{"compound": "Cu2AgAsTe3S", "space_group": "Cm, No. 8", "method": "MACE-MPA-0 (machine-learned potential)", "Voigt–Reuss–Hill shear modulus [GPa]": 11.23, "Young's modulus E in the Hill approximation [GPa]": 30.99, "Poisson's ratio (Hill)": 0.380, "longitudinal sound velocity v_l (polycrystalline) [km s⁻¹]": 3.198, "shear sound speed (polycrystalline) [km s⁻¹]": 1.408, "Debye temperature Θ_D from the average sound velocity [K]": 158.6}
{"compound": "TaHfSi", "space_group": "P-62m, No. 189", "method": "DFT (LDA)", "electronic DOS in a window of about ±0.2 eV centered on the Fermi energy [states/eV per atom]": 0.906}
{"compound": "Ga2Cu2Dy", "space_group": "I4/mmm, No. 139", "system": "lattice fixed to that of DyCu2Si2", "method": "DFT (r2SCAN)", "remark": "doubtful: the cells may be in different spin or electronic states, so their differences needn't come from the stated change", "electronic DOS in a window of about ±0.2 eV centered on the Fermi energy [states/eV per atom]": 0.724, "spin polarization near the Fermi level [%]": -34.67}
{"compound": "Cs2NiF5", "space_group": "P4/mmm", "method": "hybrid DFT (HSE06)", "remark": "doubtful", "CBM effective mass [m_0]": 7.78}